First-principles data

- rhombohedral Li2 O6 Pu1 Tl1 in R3, #146: r²SCAN EFG V_zz (Tl) 0.42 ×10²¹ V/m², Tl quadrupolar asymmetry parameter η_Q 0.00
- monoclinic Pd1 Sn1 Te3 in C2/m, #12: r2SCAN+rVV10 EFG V_zz (Sn) -0.87 ×10²¹ V/m², Sn quadrupolar asymmetry parameter η_Q 0.09
- monoclinic Al2 Pd1 Sr2 in C2/c, #15: r²SCAN EFG V_zz (Sr) 6.12 ×10²¹ V/m², Sr quadrupolar asymmetry parameter η_Q 0.96, modulus of the strontium nuclear quadrupole coupling e²Qq/h 45.1 MHz, highest pure quadrupole resonance frequency of strontium 6.93 MHz, EFG V_zz (Pd) 7.49 ×10²¹ V/m², Pd quadrupolar asymmetry parameter η_Q 0.91
- cubic Ba6 Pd1 Rh1 Sr2 in Fm-3m, #225: r²SCAN EFG V_zz (Pd) 0.00 ×10²¹ V/m²